Sc2Ir6B (space group Fm-3m), Ti substituting for Sc, 1 in 8 / HSE06 hybrid DFT / energy of substitution 0.01 eV
silica (space group P1, #1), point defect S_O (site 8 of 8), 1 in 40 / DFT (PBEsol) / energy of substitution 3.69 eV
LaZrTaN3 (space group P21/m, #11), point defect P_N (4-fold site), 1 in 12 / DFT (PBEsol) / energy of substitution 2.47 eV
In6PAs5 (space group R3, #146), point defect Ge_As (site 2 of 3), 1 in 20 / r2SCAN meta-GGA (remark: doubtful) / energy of substitution 1.50 eV